DFT results

Crystal; Symmetry; Case; Theory; Result
RbAgZnO₂; I4mm, #107; -; BLYP; electronic density of states near the Fermi level (within about 0.2 eV) 0.367 states/eV per atom
Sc4PAs3; Cmmm; +3% uniaxial strain along [010]; AM05; electronic density of states near the Fermi level (within about 0.2 eV) 0.132 states/eV per atom
HfTiSi; P4/nmm, #129; -; r2SCAN+SOC; electronic density of states near the Fermi level (within about 0.2 eV) 0.794 states/eV per atom
Re6AlGe; Pm-3; -; HSE; "electronic density of states near the Fermi level (within about 0.2 eV) 0.656 states/eV per atom; isotropic shear modulus μ (Hill approximation) 101.8 GPa; Hill-averaged Young's modulus 276.5 GPa; elastic stiffness constant C11 568.2 GPa; elastic stiffness constant C12 205.0 GPa; elastic stiffness constant C44 67.63 GPa"
MgAgSe₂O₆; C2/m, #12; +2.4% strain along [100], no Poisson relaxation; optB86b-vdW; electronic density of states near the Fermi level (within about 0.2 eV) 0.245 states/eV per atom
VZrCN; I4₁md, #109; -; HSE; electronic density of states near the Fermi level (within about 0.2 eV) 0.431 states/eV per atom
Ta₂Ir; I4/mmm, #139; using the Zr₂Ir cell parameters; AM05; "electronic density of states near the Fermi level (within about 0.2 eV) 1.051 states/eV per atom; average Fermi velocity 4.118 10⁵ m/s"
La₃YBi₄; Cmmm, #65; -; WC; electronic density of states near the Fermi level (within about 0.2 eV) 0.145 states/eV per atom
BaIrPdO₆; P312, #149; (0001) plane strained biaxially by -2.4%; DFT-LDA; "electronic density of states near the Fermi level (within about 0.2 eV) 0.533 states/eV per atom; spin polarization around the Fermi energy 10.51 %; largest local spin magnetic moment μ_spin 1.117 μ_B"
CaCu₂; Imma, #74; -; HSE; electronic density of states near the Fermi level (within about 0.2 eV) 0.319 states/eV per atom
W₂V₃; Fmmm, #69; using the Ta₂V₃ cell parameters; r²SCAN; electronic density of states near the Fermi level (within about 0.2 eV) 1.072 states/eV per atom
molybdenum tetraboride; P6₃/mmc, #194; -; HISS+SOC; electronic density of states near the Fermi level (within about 0.2 eV) 0.096 states/eV per atom
ZrTi₃B₂S₂; P3m1, #156; -; optB88-vdW; electronic density of states near the Fermi level (within about 0.2 eV) 0.529 states/eV per atom
Cd₂Ag₃; Immm, #71; -; optB88-vdW; electronic density of states near the Fermi level (within about 0.2 eV) 0.275 states/eV per atom
ordered Ta₀.₁₂₅Nb₀.₈₇₅; P4/mmm, #123; -; vdW-DF-cx; electronic density of states near the Fermi level (within about 0.2 eV) 1.540 states/eV per atom
elemental ruthenium; -; under uniaxial strain of -1% in the [11̄00] direction; MS2; "electronic density of states near the Fermi level (within about 0.2 eV) 0.784 states/eV per atom; average Fermi velocity 6.597 10⁵ m/s"
IrPtGe; F-43m; -; r2SCAN+SOC; electronic density of states near the Fermi level (within about 0.2 eV) 0.323 states/eV per atom
TiTaZn4; P4/mmm; on the lattice of TiVZn4; WC; electronic density of states near the Fermi level (within about 0.2 eV) 0.469 states/eV per atom
MgYNi₂Ga₂; P3̄m1, #164; -; vdW-DF3-opt2; electronic density of states near the Fermi level (within about 0.2 eV) 0.596 states/eV per atom
Cu3Au-type PtCu₃; -; (001) plane strained biaxially by -1.2%; HSE; "electronic density of states near the Fermi level (within about 0.2 eV) 0.278 states/eV per atom; strain energy per atom 1.936 meV per atom; average in-plane stress (tensile positive) -1.938 GPa"
ditantalum silicide; I4/mcm, #140; (001) plane strained biaxially by +3%; PBEsol+SOC; electronic density of states near the Fermi level (within about 0.2 eV) 0.452 states/eV per atom
VSiC₂; Pmn2₁, #31; using the WSiC₂ cell parameters; GGA-PBEsol; "electronic density of states near the Fermi level (within about 0.2 eV) 0.684 states/eV per atom; spin polarization around the Fermi energy 18.40 %; largest local spin magnetic moment μ_spin 0.266 μ_B"
HfSiC2; Pmn21; -; r²SCAN; electronic density of states near the Fermi level (within about 0.2 eV) 0.142 states/eV per atom
C49 zirconium disilicide; -; -3% equibiaxial strain in (001), other strain components zero; OFR2; "electronic density of states near the Fermi level (within about 0.2 eV) 0.186 states/eV per atom; strain energy per atom 29.58 meV per atom; average in-plane stress (tensile positive) -10.15 GPa"